First-principles data

r2SCAN+rVV10 predicts that a pair of scandium atoms replacing aluminum at the 180-degree domain wall on (21-30) in wurtzite AlN (stepped IDB* (a kink each 2½ cells), propagating through movement of those kinks, net defect charge 0, defect coordinates (0.333, 0.667, 0) and (-0.667, -0.333, 0) referred to the cell of the nonpolar parent phase, one defect in each 123 Å² of wall) has a distance from Sc to its nearest bonded neighbor at the lowest-energy domain-wall site of 2.01 Å, a net Bader charge of Sc at its preferred position at the wall of 1.87 e, a shortest bond length of Sc in the energetically favored domain of 2.01 Å and a QTAIM (Bader) net charge of Sc in its favored domain of 1.87 e.